formula; space group; theory; remark; enthalpy of mixing ΔH_mix from the P3m1 end members AlB2NSb2 and InB2NSb2 [meV atom⁻¹]
monoclinic AlInB4N2Sb4; Cm; vdW-DF3-opt1; doubtful: it includes the strain energy of another functional's geometry; -14.72